Computed values

an optimally tuned hybrid (PBE-based) run on Cu2ZrSe3 (space group C2/m, No. 12) finished: tuned short-range exact-exchange admixture = 29.7 %, spread Ω of the Wannier function used in the optimal tuning = 2.58 Å²
the study of a defect in HSE06 (with r2SCAN's lattice and size correction) run on ilmenite-type LiNbO3, native O interstitial finished: HSE06 donor ionization energy = 4.03 eV, defect acceptor ionization energy E_A − E_V calculated with HSE06 = 3.11 eV, deepest defect level from the nearest band edge (HSE06) = 2.50 eV